Task: estimate the optB88-vdW//r2SCAN+rVV10 result for the reaction O-[C10H23Si]* + HfCl4 → O-HfCl3* + [C10H23Si]Cl at a full inhibitor layer of (dimethylamino)dimethyl(octyl)silane (bound by SiMe2(nOct)(NMe2) + H* → SiC10H23* + C2H7N; 2.8 per nm²) on amorphous SiO2 with 4.1 OH per nm² (1.45 nm² cell) (remark: not checked against measurements; one patch of a glass that a learned potential made; the slab has a lower form).
Answer: E(adsorbed products) − E(separated reactants) 1.27 eV and overall reaction energy, separated reactants to separated products 1.13 eV

Q: What does r2SCAN+rVV10 give for the reaction MoCl5 → MoCl4* + Cl* at a full inhibitor layer of aniline (bound by aniline → C6H6N* + ½ H2; 2.7 per nm²) on W (110), bare (1.48 nm² surface unit cell) (remark: not checked against measurements; other bonds change too; the inhibitors move aside, over an unknown barrier)?
A: The E(adsorbed products) − E(separated reactants) is -3.54 eV.

Task: estimate the transition-state theory on optB88-vdW//r2SCAN+rVV10 result for the reaction Mo(CO)6 → Mo(CO)5* + CO* at a full inhibitor layer of butylphosphonic acid (bound by BuPO3H2 → PC4H10O3* + ½ H2; 5.6 per nm²), less one molecule per cell, on bare TiN(100) surface (1.78 nm² periodic slab, gas held at 10 Pa) (remark: not checked against measurements; a surface atom is drawn up, over an unknown barrier; from a constrained structure, not a true saddle; its electronic state is in doubt; with estimated vibrations).
Answer: log k (base 10, k in s⁻¹) for the surface reaction from the adsorbed state at 250 °C -47.0

Task: estimate the optB88-vdW//r2SCAN+rVV10 result for the reaction HfCl4 → HfCl3* + Cl* at a full inhibitor layer of benzoic acid (bound by PhCOOH + OH* → C7H5O2* + H2O; 5.0 per nm²) on a-HfO$_{2}$ (6.7 OH/nm²) (1.19 nm² surface unit cell) (remark: not checked against measurements; one patch of a glass that a learned potential made).
Answer: E(adsorbed products) − E(separated reactants) 2.17 eV

Task: estimate the transition-state theory on optB88-vdW//r2SCAN+rVV10 result for the reaction Ru(EtCp)2 → Ru(EtCp)* + EtCp* (Ru(EtCp)2 = bis(ethylcyclopentadienyl)ruthenium) at a full inhibitor layer of p-toluidine (bound by toluidine → C7H8N* + ½ H2; 4.0 per nm²) on bare Cu(111) (1.48 nm² cell, gas at 10 Pa) (remark: not checked against measurements; a surface atom is drawn up, over an unknown barrier; from a constrained structure, not a true saddle; the inhibitors move aside, over an unknown barrier; with estimated vibrations).
Answer: log k (base 10, k in s⁻¹) for the surface reaction from the adsorbed state at 250 °C -21.7

Task: estimate the r2SCAN+rVV10 result for the reaction MoOCl3* + H2 → MoHCl3(OH)* on amorphous Ta2O5 with 4.7 OH per nm², carrying the product of O-H* + MoOCl4 → O-MoOCl3* + HCl (1.27 nm² cell) (remark: one patch of a glass that a learned potential made; the precursor's own reaction is doubtful; the slab has a lower form).
Answer: Bader atomic charge of the Mo atom taking part in the reaction, at the transition state 2.48 e and Bader atomic charge of the O atom taking part in the reaction, at the transition state -0.87 e

Q: What does transition-state theory on rev-vdW-DF2//r2SCAN+rVV10 give for the reaction C4H9S* + H2 → BuSH + H* at a full inhibitor layer of butanethiol (bound by BuSH → C4H9S* + ½ H2; 6.1 per nm²) on Co (0001), bare (1.47 nm² periodic slab, gas held at 10 Pa) (remark: r2SCAN+rVV10 missed its lab check on layers' densities and losses; a higher saddle may lie on the way; a lower path may exist; the saddle may be that of another motion)?
A: The log10(r$_{net}$ / s⁻¹) per site at 150 °C, competing reactions neglected is -11.1, the log10(r$_{net}$ / s⁻¹) per site at 250 °C, competing reactions neglected is -8.1, the log10(r$_{net}$ / s⁻¹) per site at 350 °C, competing reactions neglected is -6.3 and the log10(r$_{net}$ / s⁻¹) per site at 450 °C, competing reactions neglected is -4.9.

Q: What does optB88-vdW//r2SCAN+rVV10 give for the reaction MoF6 → MoF5* + F* at a full inhibitor layer of bis(dimethylamino)dimethylsilane (bound by SiMe2(NMe2)2 + H* → SiC4H12N* + C2H7N; 1.8 per nm²) on amorphous Al2O3 with 7.2 OH per nm² (1.11 nm² cell) (remark: not checked against measurements; from a constrained structure, not a true saddle; one patch of a glass that a learned potential made; other bonds change too; the slab has a lower form; the top may be a constrained point on the way into the layer)?
A: The ΔE‡ shift of the TS level by the inhibitor (inhibited − uninhibited, best site on each) is 0.26 eV.

Task: estimate the r2SCAN+rVV10 result for H2 adsorbed on Cu2O(100) with 5.6 bridging OH per nm² (a model of copper's native oxide), carrying the product of MoCp2H2 → MoH(C5H5)2* + H* (1.43 nm² surface unit cell).
Answer: adsorption-induced dipole moment per cell, positive if its positive end points away from the surface -0.01 e Å, zero-point energy correction to the adsorption energy 0.04 eV and harmonic ΔS of adsorption at 250 °C and 1 bar -65 J/(mol K)

Task: estimate the transition-state theory on optB88-vdW//r2SCAN+rVV10 result for the reaction [C6H6N]* + MoO2Cl2 → Cl* + [C6H6N]MoO2Cl at a full inhibitor layer of aniline (bound by aniline + OH* → C6H6N* + H2O; 3.6 per nm²), less one molecule per cell, on wurtzite CoO(0001) with 5.7 bridging OH per nm² (a model of native cobalt oxide) (1.40 nm² periodic slab, gas held at 10 Pa) (remark: not checked against measurements; other bonds change too; this method nearly closes the oxide's gap; with estimated vibrations).
Answer: Arrhenius activation energy for desorption of the gaseous product at 400 °C 1.82 eV and log10(k$_{des}$/s⁻¹) of the gaseous product at 400 °C 5.1

Task: estimate the optB88-vdW//r2SCAN+rVV10 result for the reaction O-H* + Ru(EtCp)2 → O-Ru(EtCp)* + EtCpH (Ru(EtCp)2 = bis(ethylcyclopentadienyl)ruthenium) at a full inhibitor layer of aniline (bound by aniline + OH* → C6H6N* + H2O; 2.7 per nm²), less one molecule per cell, on amorphous MoO3 with 4.1 OH per nm² (a model of molybdenum's native oxide) (1.46 nm² cell) (remark: not checked against measurements; one patch of a glass that a learned potential made).
Answer: overall reaction energy, separated reactants to separated products 0.95 eV

Task: estimate the ωB97M-V//r2SCAN+rVV10 result for (cyclopentadienyl)tris(dimethylamido)hafnium adsorbed on a full inhibitor layer of butanoic acid (bound by nPrCOOH + NH2* → C4H7O2* + NH3; 4.3 per nm²), less one molecule per cell, on non-crystalline Si$_{3}$N$_{4}$ with 4.3 surface NH$_{2}$ and 4.3 surface NH per square nanometer (1.16 nm² surface unit cell) (remark: not checked against measurements; one patch of a glass that a learned potential made; the slab has a lower form).
Answer: energy of molecular adsorption, with negative values meaning bound -1.04 eV